Q: What does r2SCAN give for W substituted at the Ru position in non-crystalline Ru50Zr50 (mean across local environments, one per site) (remark: this method missed its lab check; a learned potential made the glass; some hops differ from the host atom's; sites were chosen for an easy hop of the host's atom)?
A: The ΔEa vs Ru self-diffusion, vacancy hop (barrier difference − binding) is 0.70 eV.

Q: What does r2SCAN give for Au substituted at the Ru position in non-crystalline Ru50Ta50 (mean across local environments, one per site) (remark: this method missed its lab check; a learned potential made the glass; only 1 site gave a value; sites were chosen for an easy hop of the host's atom)?
A: The ΔEa vs Ru self-diffusion, vacancy hop (barrier difference − binding) is -0.56 eV.